DFT results

Compound; Case; Functional; Remark; Result
2-atom Cu cluster on the clean buckled-dimer Si(100)-p(2×2) surface; lowest total energy among the structures sampled, no cluster-surface reaction; HSE06+D3(BJ)//r2SCAN+rVV10; "the same calculation in r2SCAN+rVV10 missed its lab check; may include a change of the surface itself"; binding energy per atom against free atoms (positive if bound) 3.04 eV
a 2-atom Sn cluster on Ir(111); lowest form found, unreacted with the surface; GGA-PBEsol; "the same calculation in r2SCAN+rVV10 missed its lab check; the program warned about an electronic state"; binding energy per atom against free atoms (positive if bound) 5.02 eV
Nb cluster with 3 atoms on a free-standing MoS2 single layer containing V_S at one in 16 top S sites; lowest total energy among the structures sampled, no cluster-surface reaction; rev-vdW-DF2; "the same calculation in r2SCAN+rVV10 missed its lab check; rests on an intact structure that is metastable against reacting with the surface; the program warned about an electronic state; the flat form isn't level"; binding energy per atom against free atoms (positive if bound) 5.37 eV
a 2-atom Nb cluster on bare monoclinic HfO2(-111); lowest form found, unreacted with the surface; rev-vdW-DF2; "the same calculation in r2SCAN+rVV10 missed its lab check; the program warned about an electronic state"; binding energy per atom against free atoms (positive if bound) 4.50 eV
Pd_n cluster (n = 4) adsorbed on a 1T-phase PtSe2 monolayer; lowest total energy among the structures sampled, no cluster-surface reaction; r2SCAN+rVV10 in VASP; this method missed its lab check; binding energy per atom against free atoms (positive if bound) 3.01 eV
a 2-atom Nb cluster on bare GaN(10-10); lowest form found, unreacted with the surface; rev-vdW-DF2; "the same calculation in r2SCAN+rVV10 missed its lab check; rests on an intact structure that is metastable against reacting with the surface; the program warned about an electronic state"; binding energy per atom against free atoms (positive if bound) 5.45 eV
a 6-atom Nb cluster on α-cristobalite SiO2(101) with 4.9 F per nm²; lowest form found, unreacted with the surface; GGA-PBEsol; "the same calculation in r2SCAN+rVV10 missed its lab check; rests on an intact structure that is metastable against reacting with the surface; the program warned about an electronic state"; binding energy per atom against free atoms (positive if bound) 5.02 eV
Co_5 cluster on β-Si3N4(10-10) with 4.5 NH2 and 4.5 NH groups per nm²; lowest total energy among the structures sampled, no cluster-surface reaction; r2SCAN+rVV10; "this method missed its lab check; rests on an intact structure that is metastable against reacting with the surface; the program warned about an electronic state"; "binding energy per atom against free atoms (positive if bound) 2.82 eV; energy to split into adsorbed clusters of 3 and 2 atoms 2.62 eV"